DFT results

With r2SCAN on HSE06 geometries, we obtain for Co<sub>Si</sub> in 4H-silicon carbide (4H polytype, charge -2, spin 3/2, on the hexagonal site of Si, about C3v symmetry, nucleus: Co with 4 C at 2.02 to 2.03 Å, part of the defect and with the most spin) (remark: not checked against measurements) an e²Qq/h (⁵⁹Co) of -0.24 MHz. Calculations on the C<sub>Si</sub>–Co<sub>i</sub> complex in diamond cubic silicon (Fd-3m, cubic) (charge 0, spin 1/2, about C2v symmetry, nucleus: Co with 9 Si at 2.34 to 2.66 Å, part of the defect and with the most spin) with hybrid DFT (HSE06) (remark: not checked against measurements) yield an e²Qq/h (⁵⁹Co) of -114 MHz and an EFG asymmetry (V<sub>xx</sub> − V<sub>yy</sub>)/V<sub>zz</sub> of 0.22. With PBEsol on HSE06 geometries, we obtain for Co on Ga's site in beta-Ga2O3 (C2/m) (charge +1, spin 1/2, on the Ga site with 6 O at a mean 2.00 Å, about Cs symmetry, nucleus: Co with 6 O at 1.84 to 1.95 Å, part of the defect and with the most spin) (remark: not checked against measurements) an e²Qq/h (⁵⁹Co) of -97.7 MHz. Calculations on Co<sub>i</sub> in monoclinic hafnium oxide (charge +1, spin 1, about Ci symmetry, nucleus: Co with 4 O at 2.00 to 2.04 Å and 2 Hf at 2.48 Å, part of the defect and with the most spin) with DD-PBE0 on HSE06 geometries (remark: not checked against measurements) yield an e²Qq/h (⁵⁹Co) of 156 MHz.